Calculated properties

crystal; space group; system; method; result
wurtzite MgSe; P6₃mc, no. 186; selenium-site carbon, substitution level 1/24; PBEsol; total magnetic moment per cell 2 μ_B
hexagonal KLiS; P6₃/mmc, no. 194; (112̄0)-oriented surface, film thickness 4.2 Å; BEEF-vdW; surface energy σ 0.44 J/m^2
cubic Cl₆Cs₂NaY; Fm3̄m, no. 225; chlorine-site sulfur, substitution level 1/24; r2SCAN; total magnetic moment per cell 1 μ_B
trigonal F₆MgZn₂; P3̄1m, no. 162; -; r2SCAN+D4; orientationally averaged effective hole mass (harmonic average) 2.223 m₀
monoclinic ordered In₀.₂₅Ga₀.₇₅Se; P2/m, no. 10; freestanding sheet, 2 layers thick; PBEsol+D3(BJ); conduction band minimum below the vacuum level 4.01 eV
rhombohedral Ca₂Pd₃Si; R3̄m, no. 166; -; PBEsol; "density of states within about 0.4 eV of the Fermi energy 0.375 states/eV per atom; G_VRH 42.94 GPa; polycrystalline Young's modulus (Hill) 113.7 GPa; second-order elastic constant C11 183.3 GPa; second-order elastic constant C12 65.34 GPa; second-order elastic constant C13 68.78 GPa"
tetragonal Hf₃InZn₂; P4/mmm, no. 123; (110)-oriented surface, film thickness 8.5 Å; PBEsol; WF 3.96 eV
monoclinic Cu₃Ni₈; C2/m, no. 12; (100)-oriented surface, film thickness 7.5 Å; r2SCAN; "density of states within about 0.2 eV of the Fermi energy 1.066 states/eV per atom; near-E_F spin polarization -74.52 %; largest local magnetic moment (spin contribution) 0.842 μ_B"